## SrGeSO6 (space group P312)
r²SCAN+rVV10 results
mean atomic volume: 11.6 Å³/atom

## CrB-type YGe
GGA-PBEsol results
mean atomic volume: 22.0 Å³/atom

## SnGeSi6 (space group Pmm2), +1.5% shear strain between [010] and [001]
r²SCAN results
lowest zone-center optical phonon frequency (negative if imaginary): 77.32 1/cm

## LaYO3 (space group P3m1), 1 + 1 superlattice
r²SCAN results
volumetric mass density: 6.100 g/cm3
mean NN distance: 2.328 Å
unit-cell edge length a: 3.803 Å
c lattice constant: 5.995 Å
average distance from La to its 7 nearest neighbors: 2.491 Å
average distance from Y to its 7 nearest neighbors: 2.430 Å